formula; case; theory; remark; oxygen-17 quadrupolar coupling C_Q [MHz]
amorphous InGaZnO4; "O atom (bonded to 1 In, 1 Ga and 2 Zn; 3.15 Å from the defect) at an O vacancy holding two H (charge 0; as two H on metals; the missing O was bonded to 1 Ga and 2 Zn; nearest metals Zn at 1.5 Å, Zn at 2.7 Å, Zn at 2.8 Å, Zn at 3.5 Å and Ga at 3.5 Å)"; HSE06 on r²SCAN geometries; "such values missed their lab check; a learned potential made the glass; the structure isn't a minimum in HSE06; includes a lasting rearrangement of the glass"; 4.68